crystal	system	method	remark	ΔQ in the one-dimensional configuration coordinate diagram (0/-1) [amu^½ Å]	largest shift in atomic position between the relaxed 0 and -1 charge states [Å]
diamond-cubic Ge	(Ga_Ge–S_Ge) defect complex, total magnetic moment 1 μB for q = 0 and 0 μB for q = -1	DD-r2SCAN	it has rearranged away from the named sites	6.15	0.75